Computed values

* GeSi3 [R-3, No. 148], +1% (0001) biaxial strain, out-of-plane dimension fixed: LAK DOS near EF (about ±0.2 eV) 0.031 states/eV per atom
* TiCo4Ga [F-43m], on the lattice of LuCo4Ga: DFT (PBEsol) (remark: doubtful) DOS near EF (about ±0.2 eV) 1.406 states/eV per atom, spin polarization ratio near the Fermi energy -47.73 %, maximum local spin moment 1.116 μ_B
* TiNb2C2 [Immm, No. 71]: DFT-LDA DOS near EF (about ±0.2 eV) 0.486 states/eV per atom
* In2B3Sb5 [R3m, No. 160]: HSE06 hybrid DFT (remark: doubtful) DOS near EF (about ±0.2 eV) 0.356 states/eV per atom
* Hf2Ru6B [Fm-3m, No. 225]: WC DOS near EF (about ±0.2 eV) 1.202 states/eV per atom
* HfTiSi [P4/nmm, No. 129]: HSE06 hybrid DFT DOS near EF (about ±0.2 eV) 0.642 states/eV per atom
* W3Mo3Rh2 [P-4m2]: DFT-LDA (remark: doubtful) DOS near EF (about ±0.2 eV) 1.037 states/eV per atom
* NiBi2 [C2/m, No. 12]: DFT-LDA DOS near EF (about ±0.2 eV) 0.480 states/eV per atom
* CaZnAl4 [F-43m, No. 216]: AM05 DOS near EF (about ±0.2 eV) 0.470 states/eV per atom
* rock salt boron monophosphide: rSCAN DOS near EF (about ±0.2 eV) 0.348 states/eV per atom, ⟨vF⟩ 11.96 10⁵ m/s
* ZrNbAl4 [F-43m, No. 216]: DFT-LDA DOS near EF (about ±0.2 eV) 0.399 states/eV per atom
* MgGe2HgTe4 [P2/m]: DFT (PBEsol) DOS near EF (about ±0.2 eV) 0.273 states/eV per atom, shear modulus (VRH average) 22.72 GPa, Young's modulus E in the Hill approximation 59.86 GPa, νH 0.317, longitudinal acoustic velocity (polycrystalline average) 3.487 km/s, transverse sound velocity vt of the polycrystalline aggregate 1.804 km/s
* Heusler Co2MnGa [Fm-3m, No. 225], (111) plane strained biaxially by -2%: N12 DOS near EF (about ±0.2 eV) 0.500 states/eV per atom, ⟨vF⟩ 1.824 10⁵ m/s, spin polarization ratio near the Fermi energy 80.84 %, maximum local spin moment 2.569 μ_B, strain energy 13.14 meV per atom, mean in-plane stress σ∥ (positive = tensile) -9.388 GPa [measured: unstrained Co2MnGa (L21, Fm-3m): ordered moment 3 μB (for Mn)]
* rock-salt InAs [Fm-3m], +2% biaxial strain in the (001) plane, other dimensions held: HISS DOS near EF (about ±0.2 eV) 0.483 states/eV per atom, ⟨vF⟩ 8.718 10⁵ m/s, strain energy 9.879 meV per atom, mean in-plane stress σ∥ (positive = tensile) 3.408 GPa
* NiAs-type IrSb: r2SCAN meta-GGA DOS near EF (about ±0.2 eV) 0.440 states/eV per atom, ⟨vF⟩ 8.320 10⁵ m/s, shear modulus (VRH average) 68.79 GPa, Young's modulus E in the Hill approximation 182.9 GPa, C11 250.6 GPa, C12 153.8 GPa
* Ti7Ge [Pm-3], on the lattice of V7Ge: DFT-LDA DOS near EF (about ±0.2 eV) 1.416 states/eV per atom